First-principles data

Na3PbIn3Br8 [R-3m]
functional: HSE06
calculated band gap: 2.90 eV

SrMgZnSn2 [P4/nmm]
functional: r2SCAN
plasma frequency: 4.46 eV
rms Fermi velocity: 9.45 ×10⁵ m/s
resistivity times mean free path: 26.8 ×10⁻¹⁶ Ω m²
lowest plasma frequency: 1.23 eV
highest plasma frequency: 5.39 eV
resistivity times mean free path along best axis: 18.8 ×10⁻¹⁶ Ω m²

FeCo5Pt6 [Immm]
functional: r2SCAN
mean Bader basin volume (Fe): 9.7 Å³
mean Bader basin volume (Co): 10.1 Å³
mean Bader basin volume (Pt): 16.9 Å³

La6PdAg5 [Cmmm]
functional: r2SCAN
nearest neighbours (La–Pd): 3.19 Å
nearest neighbours (La–Ag): 3.22 Å

CsK2PuCl6 [R3]
functional: r2SCAN+U
mean Bader basin volume (Cs): 39.8 Å³
mean Bader basin volume (K): 22.1 Å³
mean Bader basin volume (Pu): 20.9 Å³
mean Bader basin volume (Cl): 37.9 Å³

Ta2VFe5B2 [P4/mbm]
functional: r2SCAN
magnetic moment: 0.03 μB per atom

KTmGeCl6 [P312]
functional: r2SCAN+rVV10
remark: 4f levels left out
energy above hull: 32 meV/atom
density: 3.10 g/cm³

Gd2MgTiO6 [P2_1/c]
functional: r2SCAN
volume: 11.5 Å³ per atom

BiMnSe2Br [Pnma]
functional: r2SCAN+rVV10
energy above hull: 0.0 meV/atom
cohesive energy: 3.36 eV/atom
density: 6.53 g/cm³
formation energy with spin-orbit coupling: -0.732 eV/atom

Ca3La2Ru2 [C2/m]
functional: r2SCAN
field gradient Vzz (La): -14.6 ×10²¹ V/m²
field gradient's asymmetry (La): 0.43
quadrupole coupling size (La): 72.9 MHz
highest NQR line (La): 15.3 MHz
field gradient Vzz (Ru): -7.24 ×10²¹ V/m²
field gradient's asymmetry (Ru): 0.71

Sc2IrSn [P4/mmm]
functional: r2SCAN
field gradient Vzz (Sc): -0.18 ×10²¹ V/m²
field gradient's asymmetry (Sc): 0.00
quadrupole coupling size (Sc): 0.971 MHz
highest NQR line (Sc): 0.208 MHz
field gradient Vzz (Sn): -18.0 ×10²¹ V/m²
field gradient's asymmetry (Sn): 0.00

Ba3Sc2O5I2 [I4/mmm]
functional: r2SCAN shifted to the HSE06 gap+SOC
onset of direct absorption at 1 per μm: 5.08 eV
calculated onset above band gap: 0.50 eV
onset of direct absorption at 10 per μm: 5.56 eV
direct absorption at 589 nm: 0.00 per μm
efficiency of an ideal solar cell 0.5 μm thick by direct absorption: 0.0 %

W2Pd9Cu [P4/mmm]
functional: r2SCAN
states at Fermi level with spin-orbit coupling: 0.76 per eV per atom

TmPd2Sn [Fm-3m]
functional: r2SCAN
elastic constant (C11): 156 GPa
elastic constant (C12): 110 GPa
elastic constant (C44): 38.5 GPa

clinopyroxene NaMnGe2O6
functional: r2SCAN+U
magnetic moment: 0.40 μB per atom

Sc2NbN3 [Pnma]
functional: r2SCAN
permittivity at 633 nm (ε1): -5.9
permittivity at 633 nm (ε2): 3.0